DFT results

We ran r²SCAN on ZnMg2As2 (#156) and found that its shear modulus is 30 GPa and its Young's modulus is 78 GPa. When Mg4Pd3 (R-3) is calculated with r²SCAN, the shear modulus is 33 GPa and the Young's modulus is 87 GPa. We ran r²SCAN on marcasite-type CoTe2 and found that its shear modulus is 45 GPa and its Young's modulus is 113 GPa. We ran r2SCAN+U on Mn3Mg8O11 (#166) and found that its shear modulus is 110 GPa and its Young's modulus is 270 GPa. When MgSrBaTeO6 (#129) is calculated with r²SCAN, the shear modulus is 85 GPa and the Young's modulus is 210 GPa. When Mn3Al (I4/mmm) is calculated with r²SCAN, the shear modulus is 71 GPa and the Young's modulus is 173 GPa. When Co8GeSi2 (Immm) is calculated with r²SCAN, the shear modulus is 70 GPa and the Young's modulus is 188 GPa. When FeCaOSe (#36) is calculated with r²SCAN, the shear modulus is 31 GPa and the Young's modulus is 80 GPa. We ran r²SCAN on Zn5Mn2 (#15) and found that its shear modulus is 43 GPa and its Young's modulus is 112 GPa. We ran r²SCAN on D022 Al3V and found that its shear modulus is 111 GPa and its Young's modulus is 260 GPa. When Co6Y12Ge (#204) is calculated with r²SCAN, the shear modulus is 34 GPa and the Young's modulus is 84 GPa. We ran PBEsol on CaTaN2 (R-3m) and found that its shear modulus is 157 GPa and its Young's modulus is 379 GPa. We ran r²SCAN on Ti2ScN3 (#71) and found that its shear modulus is 190 GPa and its Young's modulus is 461 GPa. We ran r²SCAN on Co2Lu2Cl (#194) and found that its shear modulus is 10 GPa and its Young's modulus is 27 GPa. We ran r²SCAN on Na8Si7O18 (#166) and found that its shear modulus is 72 GPa and its Young's modulus is 182 GPa. We ran r²SCAN on Ni3Co13 (#38) and found that its shear modulus is 100 GPa and its Young's modulus is 261 GPa. We ran r²SCAN on Th2C2Sb (C2/c) and found that its shear modulus is 43 GPa and its Young's modulus is 113 GPa. When Zn2PN3 (Cmc21) is calculated with r²SCAN, the shear modulus is 105 GPa and the Young's modulus is 266 GPa. When ordered Sn0.5Ge0.5O2 (#113) is calculated with r²SCAN, the shear modulus is 118 GPa and the Young's modulus is 301 GPa. When V2Mg2O7 (#12) is calculated with r²SCAN, the shear modulus is 45 GPa and the Young's modulus is 120 GPa. When GaFe8Ta3 (#156) is calculated with r²SCAN, the shear modulus is 92 GPa and the Young's modulus is 235 GPa. We ran r²SCAN on BiSnLa (#63) and found that its shear modulus is 33 GPa and its Young's modulus is 82 GPa. When PtVO4 (Cmmm) is calculated with r²SCAN, the shear modulus is 112 GPa and the Young's modulus is 295 GPa. We ran r²SCAN on Y4Si3 (I-43d) and found that its shear modulus is 47 GPa and its Young's modulus is 117 GPa.